gas-phase reaction [La(tBu)3]2 → 2 La(tBu)3
functional: a collision-limit estimate on PBE0-D3(BJ)
remark: not checked against measurements
log10 of an upper bound on the high-pressure rate constant in s⁻¹ (200 °C): 4.5
log10 of an upper bound on the high-pressure rate constant in s⁻¹ (300 °C): 7.6
log10 of an upper bound on the high-pressure rate constant in s⁻¹ (400 °C): 9.7

Lu-doped wurtzite GaN with Lu on 8.33% of cation sites, (0001) film, biaxial strain ε = +1%, one quasi-random cation arrangement in a Ga44Lu4N48 cell
functional: r²SCAN+rVV10
mean Bader charge of Ga: 1.65 e
mean Bader charge of Lu: 1.97 e
mean Bader charge of N: -1.68 e

iPrOH adsorbed on hydroxylated monoclinic HfO2(-111), with 2.3 terminal OH and 2.3 bridging OH per nm², adsorbed without dissociation, 0.76/nm²
functional: r²SCAN+rVV10
shortest bond from adsorbate O to surface Hf: 2.27 Å
shortest hydrogen bond (O-H···O, from the adsorbate's H to the acceptor): 1.63 Å
largest change in O-H bond length on adsorption: 0.044 Å
largest change in C-O bond length on adsorption: 0.019 Å

amorphous InGaZnO4 of low density (4.75 g/cm³), In atom (neighbours O at 2.02, 2.06, 2.07 and 2.11 Å; nearest metal Ga at 3.13 Å; 2.48 Å from the defect) at an O vacancy (charge +2; the missing O was bonded to 1 In and 2 Ga; nearest metals In at 2.5 Å, Ga at 2.6 Å, Ga at 2.8 Å, Zn at 3.3 Å and Zn at 3.3 Å)
functional: LAK on r²SCAN geometries
remark: such values missed their lab check, which had only other elements; a learned potential made the glass
quadrupole coupling C_Q of ¹¹⁵In: 334 MHz
field-gradient asymmetry η: 0.57

third transition state in the aqueous cleavage of the Si-O bond of SiF2-O in the ring SiF2O(SiH2O)2 (a cluster model of strained SiO2) by F⁻, 3 further explicit waters, etchant at 1 mol/L, associative path; at this point: Si-O breaks and 3 H transfers
functional: B3LYP-D4/C-PCM
Si-O distance (bond to the leaving group): 1.850 Å
magnitude of the imaginary frequency: 551 cm-1

clean InN(0001)-2×2 with In adatoms, reaction SiH4(g) → SiH3* + H* (dissociative adsorption; SiH3 goes to the In adatom and H to the In rest atom) at an adatom and the nearest rest atom (bare In and bare In), 1.30 nm² cell
functional: RPBE//r²SCAN+rVV10
remark: r2SCAN+rVV10 missed its lab check on barriers; its electronic state is in doubt; other bonds change too
transition-state energy (relative to the separated reactants): 0.43 eV

Ce-substituted HfO2 with the tetragonal P42/nmc structure and an Ce cation fraction of 6.25%, lattice-matched to the polar phase's (111) plane under 0% biaxial strain, own minimum-energy orientation, cation disorder from a single Hf30Ce2O64 SQS
functional: DFT (LDA)
remark: the same calculation in r2SCAN+rVV10 missed its lab check
energy relative to the polar Pca21 film: 52.5 meV per formula unit

transfer of one hydrogen atom from NH3* to the surface, leaving NH2*, on Mo(110) initially covered with 1.7 Cp rings/nm², periodic surface cell of 1.75 square nanometres
functional: optB88-vdW//rev-vdW-DF2
remark: the same calculation in rev-vdW-DF2 missed its lab check on clean surfaces' barriers; the clean surface's cell may differ in width
energy of the transition state less that on the clean surface, both relative to the gas: 0.18 eV

slab model of the orthorhombic Pca21 Hf0.5Zr0.5O2 (001) surface (free-standing, 6 cation layers), polarization along c, Hf and Zr on alternating planes, (1×2) surface cell of 53 Å² with 3 extra F⁻ on the positive side and 3 F on O sites on the negative side
functional: one-shot HSE06 on r²SCAN+rVV10 orbitals and geometries
remark: not checked against measurements; includes the effect of the field from its faces' net charge; it may have no barrier to the lower form; rough, as the bare film leaves this phase; only metastable
energy change from the bare film (per pair of charges put on the faces, taking up HF and giving off H2O, negative if favorable): -2.197 eV

Ti(C2H5)Cl3(a) → TiCl3(a) + C2H5(a) at the Al-terminated Al3Ti(110) surface
functional: rev-vdW-DF2
Ti-C distance in the transition state (breaking bond): 3.73 Å
magnitude of the transition state's imaginary frequency (rigid slab): 87 cm-1
net Bader charge on the adsorbate in the transition state: -1.88 e
zero-point correction to the forward barrier: -0.06 eV

gaseous Ni(CO)2(CNMe)⁺, doublet, cation of: dicarbonyl(methyl isocyanide)nickel
functional: ωB97X-D3(BJ)
Hirshfeld charge on the Ni atom: 0.24 e
least positive Hirshfeld charge on one carbonyl ligand: 0.19 e
most positive Hirshfeld charge on one carbonyl ligand: 0.21 e
Hirshfeld charge on the methyl isocyanide ligand: 0.35 e
Hirshfeld spin population on the Ni atom: 0.91
lowest Hirshfeld spin population on one carbonyl ligand: 0.02

hydrogen-passivated germanium (110) surface outside the reaction site, reaction GeH3CH3(g) → GeH2CH3* + H* (dissociative adsorption) at two bonded surface atoms (bare Ge and bare Ge), 1.36 nm² simulation cell
functional: HSE06-D3(BJ)//r²SCAN+rVV10
remark: r2SCAN+rVV10 missed its lab check on barriers
activation barrier (from the adsorbed state): 0.79 eV
transition-state energy (relative to the separated reactants): 0.20 eV
reverse barrier: 2.07 eV
overall barrier (largest rise from any state to a later one): 0.79 eV

unsupported w-ZnO(0001) film (P6_3mc, 4 cation layers), 2×2 in-plane cell, positive termination decorated with F⁻ and negative termination with H⁺, 2 of each per 36 Å²
functional: r²SCAN+rVV10
remark: not checked against measurements
mean bond length in cation layer 1 (counted from the polarization's positive face): 2.020 Å
mean bond length in cation layer 2 (counted from the polarization's positive face): 1.975 Å
mean bond length in cation layer 3 (counted from the polarization's positive face): 1.972 Å
mean bond length in cation layer 4 (counted from the polarization's positive face): 1.956 Å

O + Rh system (two neutral atoms in free space), lowest electronic state found, unrestricted calculation
functional: scalar-relativistic r²SCAN
net number of unpaired spins (1 Å apart): 1
net number of unpaired spins (1.1 Å apart): 3
net number of unpaired spins (1.2 Å apart): 3
net number of unpaired spins (1.3 Å apart): 3
net number of unpaired spins (1.4 Å apart): 3
net number of unpaired spins (1.5 Å apart): 3

Ta (Im-3m), Si migration by the vacancy mechanism, on Ta's site, paired with a vacancy of Ta
functional: DFT-r2SCAN
Bader charge of Si (at the transition state): -1.15 e
magnetic moment of Si (at the transition state): 0.0 μB
relaxation volume (at the transition state): -12.8 Å³
shortest Si-Ta distance (at the transition state): 2.77 Å

an O vacancy with 2 N in place of 2 O beside it near the interface of amorphous Al2O3 on amorphous InGaZnO4, 0.7 Å into the amorphous InGaZnO4 from interface 2
functional: HISS
remark: one site in one model; the glass itself may hold the carrier; the defect moves or rebonds away from this site; includes a wider rearrangement of the stack; an unsure charge correction; the same calculation in HSE06 missed its lab check
transition level above valence band of amorphous InGaZnO4 (+4/+1): 2.77 eV
transition level above valence band of amorphous InGaZnO4 (+4/0): 2.72 eV

amorphous InGaZnO_x (In/Ga/Zn molar ratio 1/2/1), Zn atom (neighbours O at 1.87, 1.87 and 2.04 Å; nearest metal Ga at 3.18 Å; 2.24 Å from the defect) at an O vacancy (charge +2; the missing O was bonded to 1 Ga and 3 Zn; nearest metals Zn at 2.2 Å, Zn at 2.4 Å, Ga at 2.7 Å, Zn at 2.9 Å and In at 3.5 Å)
functional: HSE06 on r²SCAN geometries
remark: such values missed their lab check; a learned potential made the glass
quadrupole coupling C_Q of ⁶⁷Zn: 47.0 MHz
field-gradient asymmetry η: 0.84

cubic zirconium trialuminide (Al3Zr) (Pm-3m), Al interstitial (Al_{i}), Al-Al dumbbell on the Al site, approximately along ⟨001⟩
functional: RPBE + dilute-defect thermodynamics with r²SCAN vibrations
remark: not checked against measurements
log10 of the equilibrium concentration per lattice site at 400 °C (stoichiometric crystal): -22.0
log10 of the equilibrium concentration per lattice site at 400 °C (0.2 at.% excess Al): -21.2
log10 of the equilibrium concentration per lattice site at 400 °C (0.2 at.% excess Zr): -22.6

an isolated pair of neutral C and Zr atoms, lowest electronic state found, head-on collision, by centre-of-mass energy
functional: scalar-relativistic MP2
remark: not checked against measurements
distance of closest approach (at 1 eV): 1.314 Å
distance of closest approach (at 3 eV): 1.272 Å
distance of closest approach (at 10 eV): 1.172 Å
distance of closest approach (at 30 eV): 1.024 Å
distance of closest approach (at 300 eV): 0.604 Å
distance of closest approach (at 1000 eV): 0.3971 Å

gas-phase conversion of Hf(CH3O)4 to Hf(CH3O)3(SiH3) via silylation by Si2H6 with release of SiH3OCH3
functional: ωB97X-D3(BJ)
Hf-Si distance (new bond in the first product): 2.73 Å
Hf-Si Mayer bond order (new bond in the first product): 0.85
Hirshfeld charge on the Hf in the first product: 0.76 e
Si-O distance (new bond in the second product): 1.65 Å
Si-O Mayer bond order (new bond in the second product): 1.13
Hirshfeld charge on the Si in the second product: 0.38 e

gas-phase dissociation ScH(vinyl)2 → Sc(vinyl)2 + H
functional: PBE0-D3(BJ)//ωB97X-D3(BJ)
remark: not checked against measurements
bond dissociation energy at 0 K: 3.04 eV

α-cristobalite SiO2(101) slab terminated by 4.9 single Si–OH groups per nm² of surface, etch step (*O)3Si(CF3) + HCl(g) → (*O)3SiCl + CHF3(g) (HCl replacing CF3), lateral cell size: 1.63 nm²
functional: r²SCAN+rVV10
highest occupied level of the slab (before the step, relative to vacuum): -8.40 eV
lowest unoccupied level of the slab (before the step, relative to vacuum): -1.65 eV
change in the cell's outward dipole (at the transition state, from the surface before the step): -0.13 e Å

the gas-phase ion-pair formation e⁻ + GeH3(OH) → GeH3⁺ + OH⁻ + e⁻
functional: ωB97M-V//ωB97X-D3(BJ)
remark: not checked against measurements
thermochemical threshold energy at 0 K: 10.39 eV

oxygen vacancy in amorphous In–Ga–Zn–O (In:Ga:Zn = 2:3:1), sample #6, 174 atoms
functional: DD-PBE0
remark: a learned potential made the glass; not checked against measurements; a lower path may be missing
long-range migration barrier from the deepest site (charge +2): 1.74 eV